Calculated properties

Formula  Symmetry  Case  Functional  Remark  Substitution energy [eV]
YCrO4F  C2/m  N atom occupying an O lattice site (site 1 of 3), 1 out of 16  HSE06  -  4.63
Hf3Ta2S5Se5  P3m1  I atom occupying a S lattice site (site 1 of 5), 1 out of 15  r2SCAN  doubtful: it includes the strain energy of another functional's geometry  0.53
InGa4P2Sb3  Cm  Sn atom occupying a Sb lattice site (next to 2 Ga and 2 In), 1 out of 9  LDA  doubtful: it includes the strain energy of another functional's geometry  0.42
CsK3Mg2Pb2  Pm  Sc substituting for Mg, 1 in 8  PBEsol  -  1.12
LiSrP  P-6m2  Bi atom occupying a Sr lattice site, 1 out of 8  r2SCAN+rVV10  -  2.79
AgTl3Te2  P21/c  Pb substituting for Tl (12-fold site), 1 in 12  PET-OMat-S (machine-learned potential)  -  0.34
CuSiO3  Pmma  Cl atom occupying an O lattice site (2-fold site), 1 out of 18  r2SCAN+rVV10  not the ground state  3.98
CdZnSi2As4  I-4  Hg atom occupying a Zn lattice site, 1 out of 8  PET-OMat-S (machine-learned potential)  -  0.81
In3P2Sb  Cm  Ga substituting for In (site 1 of 6), 1 in 18  HSE06  doubtful: it includes the strain energy of another functional's geometry  0.09
NbPd2  Immm  In atom occupying a Pd lattice site, 1 out of 18  PET-OMAD-S (machine-learned potential)  -  0.58
Li2MnBr4  Cmmm  Zn atom occupying a Li lattice site, 1 out of 8  r2SCAN+rVV10  -  3.60
TaW3MoN5  P3m1  O atom occupying a N lattice site (site 1 of 5), 1 out of 20  r2SCAN+D3(BJ)-ATM  -  -0.07
Ba2SrS3  P-3m1  Y substituting for Ba, 1 in 18  optB88-vdW  doubtful  0.77
SrHg3  P6_3/mmc  Ba atom occupying a Sr lattice site, 1 out of 6  r2SCAN  -  -0.08
ordered Mg0.5Zn0.5O  I-42d  Ga atom occupying a Zn lattice site, +0.75% (001) epitaxial strain, dopant fraction 1/8  HSE06  doubtful: it includes the strain energy of another functional's geometry  0.59
La6Rh4Pd  I-42m  Zn atom occupying a Pd lattice site, 1 out of 4  PET-OMat-S (machine-learned potential)  -  1.00
Mo5B2P  Fmmm  S atom occupying a P lattice site, 1 out of 4  HSE06  -  1.61
BaIn2As2  P2/m  Ge atom occupying an As lattice site (site 2 of 4), 1 out of 16  rev-vdW-DF2  doubtful: it includes the strain energy of another functional's geometry  1.07
W4SSe6Te  P3m1  I atom occupying a Te lattice site, 1 out of 4  r2SCAN+D3(BJ)  -  1.16
Ca4PdO6  R-3c  La substituting for Ca (6-fold site), 1 in 16  MS-B86bl  doubtful: it includes the strain energy of another functional's geometry  -0.13
HfCrCo  Amm2  Mn atom occupying a Co lattice site (next to 2 Co, 4 Cr and 6 Hf), 1 out of 12  r2SCAN+rVV10  doubtful: it includes the strain energy of another functional's geometry  0.29
Sc3FeSi3  C2/m  Ni atom occupying a Fe lattice site, 1 out of 6  r2SCAN  -  -0.96
ZrI2  -  S atom occupying an I lattice site (site 1 of 2) in a sheet, 1 out of 24  SevenNet-0 (machine-learned potential)  -  -0.98
Sn2Ge3C  P3m1  B atom occupying a C lattice site, 1 out of 4  LAK  doubtful: it includes the strain energy of another functional's geometry  -1.22